Task: estimate the HSE06 result for a B–O defect pair (B_C–O_i) in 4H-SiC (P6_3mc, no. 186) (4H polytype, charge +2, spin 1/2, on the quasi-cubic site of C, about Cs symmetry, nucleus: Si with 4 C at 1.88 to 1.90 Å, 2.91 Å from the atom with the most spin) (remark: the isotropic part lacks core polarization).
Answer: isotropic ²⁹Si hyperfine parameter A_iso 7.72 MHz and A_dip(²⁹Si) (A∥ = A_iso + 2A_dip) -2.29 MHz

Q: What does HSE06 give for Zn on Si's site next to interstitial F in diamond cubic Si (Fd-3m) (charge 0, spin 1/2, about Cs symmetry, nucleus: Si with 3 Si at 2.32 to 2.34 Å and 1 Zn at 2.51 Å, with the most spin) (remark: the isotropic part lacks core polarization)?
A: The isotropic ²⁹Si hyperfine parameter A_iso is -91.1 MHz and the A_dip(²⁹Si) (A∥ = A_iso + 2A_dip) is -44.5 MHz.

Task: estimate the DD-PBE0 on HSE06 geometries result for Al on Si's site in Si2N2O (Cmc21) (charge +1, spin 1, about C1 symmetry, nucleus: Si with 1 O at 1.61 Å and 3 N at 1.70 to 1.76 Å, 1.76 Å from the atom with the most spin) (remark: the isotropic part lacks core polarization).
Answer: isotropic ²⁹Si hyperfine parameter A_iso 13.4 MHz and A_dip(²⁹Si) (A∥ = A_iso + 2A_dip) -0.25 MHz

Q: What does PBEsol on HSE06 geometries give for As on Si's site next to a vacancy of O in α-quartz SiO2 (P3221) (charge 0, spin 1/2, about C1 symmetry, nucleus: Si with 3 O at 1.62 to 1.63 Å, with the most spin) (remark: the isotropic part lacks core polarization)?
A: The isotropic ²⁹Si hyperfine parameter A_iso is -955 MHz and the A_dip(²⁹Si) (A∥ = A_iso + 2A_dip) is -43.6 MHz.

Q: What does DD-PBE0 on HSE06 geometries give for Cu at the Si position (CuSi) in zincblende SiGe (an ordered alloy, charge 0, spin 1/2, about Cs symmetry, nucleus: Si with 4 Ge at 2.39 to 2.41 Å, 6.04 Å from the atom with the most spin, mean of 2 alike) (remark: not the lowest state that a search found; not HSE06's ground state; probably depends on the cell's size; a mean over unlike nuclei or directions; sensitive to the k-mesh; rough, as it's sensitive to the k-mesh; the isotropic part lacks core polarization)?
A: The isotropic ²⁹Si hyperfine parameter A_iso is -8.78 MHz and the A_dip(²⁹Si) (A∥ = A_iso + 2A_dip) is -3.12 MHz.

Task: estimate the PBEsol on HSE06 geometries result for the Hf vacancy (VHf) in zircon-type HfSiO4 (charge +1, spin 1/2, about C1 symmetry, nucleus: Si with 4 O at 1.62 to 1.63 Å, 3.43 Å from the atom with the most spin) (remark: the state is in doubt; the isotropic part lacks core polarization).
Answer: isotropic ²⁹Si hyperfine parameter A_iso 2.12 MHz and A_dip(²⁹Si) (A∥ = A_iso + 2A_dip) -0.25 MHz

Q: What does PBEsol on HSE06 geometries give for a H–O defect pair (H_i–O_i) in β-Si3N4 (charge 0, spin 1/2, about C1 symmetry, nucleus: Si with 4 N at 1.72 to 1.76 Å, 2.82 Å from the atom with the most spin) (remark: this charge is never the stable one; the isotropic part lacks core polarization)?
A: The isotropic ²⁹Si hyperfine parameter A_iso is 6.35 MHz and the A_dip(²⁹Si) (A∥ = A_iso + 2A_dip) is -0.89 MHz.